Simulation summary

Measurements on Ta2O5 (phase not stated) find a density of 8.02 g/cm³ and a cohesive energy of 7.16 eV per atom (atomization enthalpy at 298 K, from measured heats, thermochemical cycle). DFT (r2SCAN) predicts that Ta2O5 (C2) has a density of 9.34 g/cm³, an energy above the lowest-energy combination of other phases of 413 meV per atom and a cohesive energy of 6.98 eV/atom.

DFT (r2SCAN) predicts that TaGeSi (P3₂12) has a density of 10.25 g/cm³, an energy above the lowest-energy combination of other phases of 84 meV per atom, a cohesive energy of 5.80 eV/atom and a total DOS at the Fermi energy of 0.40 per eV per atom.

DFT (r2SCAN) predicts that NaTa₃N₅ (C2/m) (non-spin-polarized) has a density of 9.96 g/cm³, a cohesive energy of 6.61 eV/atom and a total DOS at the Fermi energy of 0.14 per eV per atom.

r²SCAN+rVV10 predicts that La₂AlTe (Cmcm) has a density of 5.60 g/cm³, an energy above the lowest-energy combination of other phases of 36 meV per atom, a cohesive energy of 4.80 eV/atom and a total DOS at the Fermi energy of 0.54 per eV per atom.

DFT (r2SCAN) predicts that NbNiB₂ (Pnma) has a density of 7.52 g/cm³, an energy above the lowest-energy combination of other phases of -34 meV per atom, a cohesive energy of 6.52 eV/atom and a total DOS at the Fermi energy of 0.23 per eV per atom.

In the lab, YAlO3 (Pnma) shows a density of 5.35 g/cm³ (orthorhombic, single crystal, undoped). DFT (r2SCAN) gives orthorhombic YAlO₃ a density of 5.35 g/cm³, an energy above the lowest-energy combination of other phases of -2 meV per atom and a cohesive energy of 6.88 eV/atom.

r²SCAN+rVV10 gives BiZn₂O₂(AsO₄) (Pnma) a density of 6.61 g/cm³, an energy above the lowest-energy combination of other phases of 23 meV per atom and a cohesive energy of 4.15 eV/atom.

r²SCAN+rVV10 gives Sr₂P₂S₆ (R-3) a density of 2.95 g/cm³, an energy above the lowest-energy combination of other phases of 101 meV per atom and a cohesive energy of 4.18 eV/atom.